surface reaction MoF6_ads → MoF5_ads + F_ads on Mo(110) with 23.2 × 10¹⁴ cm⁻² of preadsorbed B, 1.12 nm² of surface per periodic cell | optB88-vdW//rev-vdW-DF2 (remark: the same calculation in rev-vdW-DF2 missed its lab check on clean surfaces' barriers; a ligand has nearly left the adsorbed molecule; only an estimate, as no saddle converged) | reverse activation barrier from the separately adsorbed products 1.74 eV